## Ba4Au2BiP (Pmmm)
r²SCAN results
effective mass of electrons: 0.20 mₑ

## Pb2Ge3C (Cm)
vdW-DF3-opt2 results
electronic DOS in a window of about ±0.2 eV centered on the Fermi energy: 0.155 states/eV per atom

## Cr8Ir (I4/mmm)
PET-OMat-S (machine-learned potential) results
formation energy from the elements: 0.02 eV atom⁻¹

## PdTe2Br6 (P-1)
LDA results
reciprocal of the direction-averaged inverse hole effective mass: 1.505 mₑ

## Ge2SeTe (Pmn21), +2.4% isotropic strain within the (010) plane
HSE06 results
calculated lowest direct bandgap: 1.174 eV

## InGa2 (I4/mmm)
r²SCAN results
incompressibility: 51 GPa

## Hg2Mg2S3Te (Cm)
LDA results
remark: doubtful: it includes the strain energy of another functional's geometry
formation energy from the elements: -0.78 eV atom⁻¹

## Ca4Bi4O8IBr3 (Cm), -1% isotropic strain within the (010) plane
GGA-PBEsol results
reciprocal of the direction-averaged inverse hole effective mass: 1.667 mₑ
strain energy: 1.465 meV per atom
⟨σ_∥⟩ (tension positive): -0.998 GPa